| compound | case | theory | remark | common logarithm of the high-pressure limiting rate coefficient in cm³ molecule⁻¹ s⁻¹ at 100 °C | common logarithm of the high-pressure limiting rate coefficient in cm³ molecule⁻¹ s⁻¹ at 200 °C | common logarithm of the high-pressure limiting rate coefficient in cm³ molecule⁻¹ s⁻¹ at 300 °C | common logarithm of the high-pressure limiting rate coefficient in cm³ molecule⁻¹ s⁻¹ at 400 °C |
|---|---|---|---|---|---|---|---|
| gas-phase ligand exchange Cu(Me-amd) + Si2H6 → CuH + CH3NC(CH3)N(CH3)SiH2SiH3 | Me-amd: N,N'-dimethylacetamidinate | transition-state theory with Eckart tunneling on r²SCAN-D4//ωB97X-D3(BJ) | not checked against measurements; overstated, as the saddle lies below the reactants; the pair may be trapped as a complex | -9.8 | -9.9 | -10.0 | -10.1 |
| the gas-phase protolysis Cu(hfac)(vtms) + HCl → Cu(vtms)Cl + Hhfac | Hhfac: hexafluoroacetylacetone (enol), hfac: hexafluoroacetylacetonate, vtms: vinyltrimethylsilane, SiC5H12 | transition-state theory with Eckart tunneling on PW6B95-D3(BJ)//ωB97X-D3(BJ) | the same calculation in ωB97M-V missed its lab check on rates | -14.6 | -14.5 | -14.4 | -14.3 |
| gas-phase reaction WCl5 + SiF(OH)(OSiH3)2 → W(OSiF(OSiH3)2)Cl4 + HCl | second reactant: a molecular model of a silanol beside a fluoride; surface modeled: silica | transition-state theory with Eckart tunneling on ωB97M-V//ωB97X-D3(BJ) | not checked against measurements; overstated, as the saddle lies below the reactants; strong spin-orbit coupling is left out | -16.1 | -16.2 | -16.3 | -16.3 |
| gas-phase reaction HfCl4 + HOSiH2OSiH2OH → Hf(OSiH2OSiH2OH)Cl3 + HCl | second reactant: a molecular model of a pair of neighbouring silanols; surface modeled: silica | transition-state theory with Eckart tunneling on CCSD(T)//ωB97X-D3(BJ) | not checked against measurements; a proton relay through the neighboring OH wasn't searched, and can be far lower; another of the model's groups binds in the highest saddle, which may lie too low; overstated, as the saddle lies below the reactants; its basis overbinds saddles with such heavy atoms, so the barrier is probably too low | -9.6 | -9.7 | -10.3 | -11.1 |
| gas-phase abstraction Ru(C6H6)(chd) + Cl → Ru(cyclo[CH2CHCHCHCHCH])(C6H6) + HCl | chd: 1,3-cyclohexadiene | transition-state theory with Eckart tunneling on ωB97M-V//ωB97X-D3(BJ) | not checked against measurements; in ωB97M-V at 300 °C it's limited by collisions, so only an upper bound; overstated, as the saddle lies below the reactants | -9.4 | -9.4 | -9.3 | -9.3 |
| gas-phase protolysis Ir(EtCp)(cod) + HCl → Ir(cod)Cl + EtCpH | EtCpH: 1-ethylcyclopentadiene, cod: 1,5-cyclooctadiene | transition-state theory with Eckart tunneling on PW6B95-D3(BJ)//ωB97X-D3(BJ) | the same calculation in ωB97M-V missed its lab check on rates | -26.7 | -23.9 | -22.1 | -20.8 |
| gas-phase reaction Hf(CH3)2Cp2 + C6H5OH → Hf(OC6H5)(CH3)Cp2 + CH4 | second reactant: a molecular model of a phenolic hydroxyl; surface modeled: an oxidised carbon mask, or a resist | transition-state theory with Eckart tunneling on ωB97M-V//ωB97X-D3(BJ) | not checked against measurements | -20.4 | -19.8 | -19.3 | -19.0 |
| gas-phase insertion Pt(CH3)2(cod) + SiCl2 → Pt(SiCl2CH3)(CH3)(cod) | cod: 1,5-cyclooctadiene | transition-state theory with Eckart tunneling on r²SCAN-D4//ωB97X-D3(BJ) | the same calculation in ωB97M-V missed its lab check on rates; overstated, as the saddle lies below the reactants; may be far slower at low pressure | -9.6 | -9.6 | -10.2 | -11.0 |